DFT results

wurtzite aluminium nitride ((0001) biaxial strain, ε = -1%) was studied in r2SCAN+rVV10, where its hole effective mass (harmonic mean over directions) equals 0.694 mₑ, its strain energy equals 3.416 meV per atom and its mean in-plane stress σ$_{∥}$ (positive = tensile) equals -5.150 GPa.

Within SCAN, Sb$_{2}$AlNAs$_{2}$ in I-4m2 (in the unit cell of In$_{2}$AlNAs$_{2}$) is found to have a density of states N(E) averaged over approximately E$_{F}$ ± 0.2 eV of 0.322 states/eV per atom.

When SnO2 (P42/mnm) is measured, the band gap is 3.7 eV (n-type). Within HSE06@PBE, rutile tin(IV) oxide in P4$_{2}$/mnm (external pressure of 8 GPa) is found to have a calculated min. direct gap of 3.178 eV.

Within vdW-DF-C09, β1-Cu$_{3}$Al is found to have a density of states N(E) averaged over approximately E$_{F}$ ± 0.2 eV of 0.264 states/eV per atom and a mean Fermi speed of 11.91 10⁵ m/s.

beta-SrCN2 in R-3m (-0.8% biaxial strain in the (0001) plane) was studied in DFT-PBEsol (remark: without LO-TO splitting), where its top zone-centre optical mode equals 2050 cm^-1.

Li$_{2}$PdO$_{2}$ in Immm (-0.75% axial strain in the [010] direction) was studied in DFT-PBEsol, where its distance from O to its farthest first-shell neighbor equals 2.042 Å and its average strain perpendicular to the loading direction equals 0.139 %.

MgAg in R-3m was studied in PBE+D4, where its density of states N(E) averaged over approximately E$_{F}$ ± 0.4 eV equals 0.275 states/eV per atom.

Within DFT-r2SCAN, ZrWTi$_{2}$C$_{4}$ in I-4m2 is found to have an E$_{form}$ of -0.77 eV/atom.